At the GGA-PBEsol level, rhombohedral Hf<sub>2</sub>NbMo<sub>3</sub> (space group R-3m) ((0001) plane strained biaxially by -1%) shows a volume per atom of 17.7 A^3/atom. At the HSEsol level, orthorhombic CuCoSnSe<sub>4</sub> (space group Imma) (+3% biaxial (001) strain at constant perpendicular cell length) shows a theoretical band gap of 0.72 eV. According to HSE06, HgZn2S2Se (space group P3m1) has a theoretical band gap of 1.05 eV. At the GGA-PBEsol level, cubic Co<sub>2</sub>FeSi (space group Fm-3m) (+3% [111] uniaxial strain) shows an orbital moment m<sub>orb</sub> of the most strongly magnetic element of 0.071 Bohr magnetons, a strain energy E<sub>s</sub> of 9.577 meV/atom and a uniaxial stress (+ tensile, − compressive) of 9.290 GPa. At the MACE-MPA-0 (machine-learned potential) level, LiIr2AuO6 (space group R3) shows a volume per atom of 11.0 A^3/atom. According to r²SCAN, face-centered cubic Ta has a D(E) averaged from about 0.2 eV below to about 0.2 eV above E<sub>F</sub> of 1.107 states/eV per atom and a ⟨v<sub>F</sub>⟩ of 5.850 10⁵ m/s. According to HSE06+D3, COS (space group R3m) has a lowest optical phonon frequency at Γ (imaginary shown as negative) of 85.65 1/cm. At the GW (G₀W₀@r2SCAN) level, monoclinic K<sub>4</sub>NiPdSe<sub>4</sub> (space group C2/m) shows a theoretical lowest direct bandgap of 1.736 eV.